DFT-PBEsol predicts that a neutral Cd interstitial in triclinic CdPb4STe4 (P-1, no. 2) (30-atom supercell, referenced to the pure elements) (remark: doubtful: it relaxed to a cell whose proportions differ from the given one's by over 8%) has an energy of formation of 1.6 eV.
DFT (LDA) predicts that a neutral missing Mg atom in cubic AgNiMg2 (Fm-3m, no. 225) (32-atom supercell, referenced to the pure elements) has an energy of formation of 2.2 eV.